Na2H2OSe in No. 6, pressure: 12 GPa
functional: DFT (PBE)
mh* (harmonic average over directions): 0.693 m0

BaPbZr2O6 in Pmm2, +1% uniaxial strain along [001]
functional: DFT (PBE)
mh* (harmonic average over directions): 0.733 m0